- Ag2 Ba1 S3 Se1 Si1 (P1, no. 1): optPBE-vdW volume 24.6 Å³ per atom
- rhombohedral double perovskite Ba2BiSbO6, (0001) biaxial strain, ε = +2%: HSE06 calculated band gap 2.85 eV
- HIrS2 (P3m1): PET-OMat-S (machine-learned potential) bulk modulus 37 GPa
- MgZn3Se3Te (Pmm2): TPSSh calculated smallest direct gap 2.079 eV
- intermetallic Hf3ZrMo6Cr2 (R3m, no. 160): MACE-MPA-0 (machine-learned potential) volume 17.3 Å³ per atom
- intermetallic YbNi4Cd (F-43m, no. 216), (111) plane strained biaxially by -3%, remaining dimensions unchanged: SevenNet-0 (machine-learned potential) energy relative to the unstrained cell 25.66 meV/atom, mean in-plane stress, positive in tension -10.90 GPa
- intermetallic TiZr4 (I4/m, no. 87): PBEsol resistivity times mean free path, ρλ (in the basal plane) 8.185 10⁻¹⁶ Ω m², resistivity times mean free path, ρλ (along c) 8.149 10⁻¹⁶ Ω m², Poisson's ratio (Hill average) 0.353, longitudinal speed of sound in a polycrystal 4.661 km/s, transverse speed of sound in a polycrystal 2.221 km/s, elastic Debye temperature 269.1 K
- TiIr (Cmmm): HISS density of states within about 0.2 eV of the Fermi level 0.228 states/eV per atom, mean Fermi velocity 3.983 10⁵ m/s
- Ni2SnGe3 (nickel tin germanide) (Pn-3m, no. 224): PBEsol highest zone-centre vibration of the computed cell 257.2 cm⁻¹, energy of mixing from NiSn2 and NiGe2 in the Fm-3m structure 43.55 meV/atom
- intermetallic Ta3Pb (P4/mmm, no. 123): PBEsol density of states within about 0.2 eV of the Fermi level 0.563 states/eV per atom, mean Fermi velocity 4.122 10⁵ m/s
- Cd5 Mg1 S1 Te5 (P3m1, no. 156): r²SCAN lowest optical phonon at the zone centre (negative if imaginary) 18.94 cm⁻¹
- Ag3Sc2InSe6 (silver scandium indium selenide) (C2/m, no. 12): PET-OMat-S (machine-learned potential) volume 27.7 Å³ per atom